{"compound": "Rb2LaYO4", "space_group": "P2/m, No. 10", "system": "fixed K2LaYO4 cell", "method": "DFT (r2SCAN)", "absorption edge at α = 10 μm⁻¹ [eV]": 4.945, "reflectance R at λ = 589 nm [%]": 10.47, "real refractive index (589 nm)": 1.957, "optical constant k at λ = 589 nm": 0.000, "real refractive index (193 nm)": 2.294, "optical constant k at λ = 193 nm": 0.582}
{"compound": "LaNiO2", "space_group": "P4/mmm", "system": "+1.6% uniaxial strain along [001]", "method": "PBEsol+SOC", "near-Fermi-level density of states (DOS, window half-width ≈ 0.2 eV) [states/eV per atom]": 0.322, "max. atomic spin moment m_s [μ_B]": 0.105, "maximum magnitude of the site-projected orbital moment [μ_B]": 0.020}
{"compound": "AlGa2N3", "space_group": "Cmc21", "system": "-4.5% uniaxial strain along [001], other dimensions held", "method": "PET-OMAD-S (machine-learned potential)", "E(ε) − E(0) [meV/atom]": 26.57, "axial stress under uniaxial loading (tensile positive) [GPa]": -17.17}
{"compound": "CrP", "space_group": "I41md", "system": "on the lattice of VP", "method": "DFT (PBEsol)", "remark": "doubtful", "spin polarisation near the Fermi level [%]": 10.28}
{"compound": "Y2NBi", "space_group": "P4/nmm", "method": "DFT (PBEsol)", "near-Fermi-level density of states (DOS, window half-width ≈ 0.2 eV) [states/eV per atom]": 0.118}
{"compound": "Fe8Si", "space_group": "I4/mmm, No. 139", "system": "spin polarization neglected", "method": "DFT (r2SCAN)", "theoretical VBM–CBM gap [eV]": 0.00}
{"compound": "ScTe2", "space_group": "Immm, No. 71", "method": "DFT (r2SCAN)", "d_max from Sc to its first coordination shell [Å]": 3.183}
{"compound": "HfTi3C2Se2", "space_group": "P3m1, No. 156", "method": "DFT (PBEsol)", "formation energy [eV/atom]": -1.18}
{"compound": "Sc2FeAlC", "space_group": "P4/mmm, No. 123", "system": "at a pressure of 9 GPa", "method": "DFT-LDA", "near-Fermi-level density of states (DOS, window half-width ≈ 0.2 eV) [states/eV per atom]": 0.515}
{"compound": "CdSc4P4Se", "space_group": "R3m, No. 160", "method": "PET-MAD-S 1.6 (machine-learned potential)", "G_VRH [GPa]": 13.01, "Hill-averaged Young's modulus [GPa]": 36.63, "C11 [GPa]": 85.71, "C12 [GPa]": 58.26, "C13 [GPa]": 52.93, "C33 [GPa]": 91.92}
{"compound": "Y2HgAl", "space_group": "P4/mmm, No. 123", "method": "DFT (PBEsol)", "remark": "without LO-TO splitting", "highest phonon wavenumber at q = 0 (without LO–TO splitting) [cm-1]": 234}
{"compound": "CoNi2Cu3Al6", "space_group": "Pm, No. 6", "method": "DFT (r2SCAN)", "formation energy [eV/atom]": -0.45}